Calculated properties

Crystal	Space group	System	Method	Result
cristobalite-like germanium(IV) selenide	I-42d	Sb_Se defect	r2SCAN+rVV10	Bader charge of the Sb atom in charge state +1 0.61 e; Bader charge of the Sb atom in charge state 0 0.32 e; Bader charge of the Sb atom in charge state -1 0.12 e
monoclinic diarsenic triselenide	C2/m	Sb_As defect, 4i Wyckoff site, 3 Se neighbours, mean distance 2.47 Å	r2SCAN+rVV10	Bader charge of the Sb atom in charge state 0 0.95 e
rhombohedral lanthanum aluminium oxide	R-3c	Sb_La defect	r²SCAN	Bader charge of the Sb atom in charge state +2 2.84 e; Bader charge of the Sb atom in charge state 0 1.95 e
monoclinic hafnium zirconate	P21	Sb_Hf defect, alloy with an ordered atomic arrangement	r²SCAN	Bader charge of the Sb atom in charge state +1 3.05 e; Bader charge of the Sb atom in charge state -1 2.08 e